DFT-r2SCAN run on Cu (Fm-3m), cleavage fracture on a (111) plane decorated with Ta_Cu substitutional defects, Ta coverage 4.52 atoms nm⁻² or 1 per 4 primitive 1×1 cells, no net cell charge, cleavage through a 2.06 Å interlayer gap finished: energy per unit area to pull the two half-crystals rigidly apart by 0.25 Å = 0.288 J/m2, energy per unit area to pull the two half-crystals rigidly apart by 0.45 Å = 0.719 J/m2, energy per unit area to pull the two half-crystals rigidly apart by 0.49 Å = 0.810 J/m2, energy per unit area to pull the two half-crystals rigidly apart by 0.65 Å = 1.172 J/m2, energy per unit area to pull the two half-crystals rigidly apart by 0.9 Å = 1.681 J/m2, energy per unit area to pull the two half-crystals rigidly apart by 1.4 Å = 2.412 J/m2